Computed values

PBEsol + transition-state theory with r2SCAN vibrations gives yttrium monosilicide (#63) (0.2 at.% excess Y) (remark: the same calculation in r2SCAN missed its lab check on diffusion in compounds; a lower path may exist) an activation energy for net-transport (not tracer) diffusion of Y along the a axis at 300 °C of 3.64 eV, a log10 of the mass-transport (non-tracer) diffusion coefficient of Y along the a axis in cm²/s at 100 °C of -51.7, a log10 of the mass-transport (non-tracer) diffusion coefficient of Y along the a axis in cm²/s at 300 °C of -34.6 and a log10 of the mass-transport (non-tracer) diffusion coefficient of Y along the a axis in cm²/s at 400 °C of -29.8.